First-principles data

With HISS, we obtain for the (110) surface of HfSeTe (space group F-43m) (11.0 Å film) a computed smallest direct gap of 0.796 eV. With HSE12s+SOC, we obtain for a (100)-oriented film of MgAg₂Cu (~10 Å thick ({110} of the parent tetragonal lattice)) a computed band gap of 0.00 eV. With GAM, we obtain for CsAuC₂ (space group C2/m, no. 12) a volume of 31.0 Å³/atom. With mBEEF, we obtain for Al₅P₂As₃ (space group Imm2, no. 44) (remark: doubtful: it includes the strain energy of another functional's geometry) a formation energy of -0.71 eV/atom. With HISS, we obtain for a freestanding sheet of Sn₃GeSSe₇ (space group Cm, no. 8) (2-layer-thick film) an electron effective mass of 0.31 m_e. With WC, we obtain for a MgNi₂Al(110) slab (space group P4/mmm, no. 123) (8.1 Å thick film) a density of states within about 0.2 eV of the Fermi level of 0.597 states/eV per atom. With HSE06, we obtain for Zr₃NbS₈ (space group R-3m, no. 166) a computed band gap of 0.00 eV. With LDA, we obtain for Mg₂Zn₃CdSe₄Te₂ (space group Cm, no. 8) a formation energy of -0.67 eV/atom. With DSH, we obtain for Ag₆Te₂Se₆BrCl (space group R3m, no. 160) a computed band gap of 2.12 eV. With N12-SX, we obtain for substitutional Nb on the Mg site in MgC₂ (space group P4₂/mnm, no. 136) (sublattice concentration 1/16) a computed widest gap near the Fermi level of 2.091 eV, a computed gap between filled and empty levels of 1.116 eV, a net spin moment of the cell of 1 μB and a largest spin moment on one atom of 0.610 μB. Calculations on As substituting for Nb in InNbO4 (space group P2/c) (1 in 4) with AM05 (remark: doubtful: it includes the strain energy of another functional's geometry) yield a substitution energy of 5.44 eV. With SCAN, we obtain for an InAl₃N₄(11-20) slab (space group R3m, no. 160) (8.0 Å thick film) an ionization potential of 5.36 eV. With PBEsol, we obtain for WPd₃ (space group Pmmn, no. 59) a bulk modulus of 258 GPa. Calculations on the (010) surface of Sc3PTe (space group P21/m) (5.8 Å film) with HSE06 yield a density of states within about 0.2 eV of the Fermi level of 0.607 states/eV per atom. With HSE06, we obtain for an Au₅Zn₂Ga₂(110) slab (space group C2/m, no. 12) (7.8 Å thick film) a computed band gap of 0.00 eV. With r2SCAN, we obtain for CrRh₂Se₄ (space group P-1, no. 2) a lattice constant a of 3.670 Å, a lattice constant b of 6.508 Å and a lattice constant c of 6.697 Å. Calculations on a La₃Co₃Sb(0001) slab (space group P6₃/m, no. 176) (10.6 Å thick film) with PBEsol yield a surface energy of 1.07 J/m2. Calculations on YAlSi (space group I4₁md, no. 109) with r2SCAN yield a density of states within about 0.4 eV of the Fermi level of 0.197 states/eV per atom. Calculations on a Ba₃In₂As₄(110) slab (space group C2/m, no. 12) (12.5 Å thick film) with HISS+SOC yield a computed smallest direct gap of 1.432 eV. With HSE06, we obtain for the (11-20) surface of BaCaNi4Ge2 (space group P-6m2) (6.1 Å film) a computed band gap of 0.00 eV. Calculations on a TaPt(001) slab (space group Pmma, no. 51) (5.0 Å thick film) with rev-vdW-DF2 (remark: doubtful: it includes the strain energy of another functional's geometry) yield a surface energy of 2.67 J/m2. Calculations on a SrRu₂Ge₂(100) slab (space group I4/mmm, no. 139) (6.4 Å thick film) with PET-OMat-S (machine-learned potential) yield a surface energy of 1.50 J/m2. With HSE06, we obtain for substitutional Ir on the P site in Ag₃PS₄ (space group Pmn2₁, no. 31) (sublattice concentration 1/4) a substitution energy of 2.08 eV. With HISS+SOC, we obtain for a ScAgTe₂(001) slab (space group P-42₁m, no. 113) (9.1 Å thick film) a computed band gap of 2.10 eV.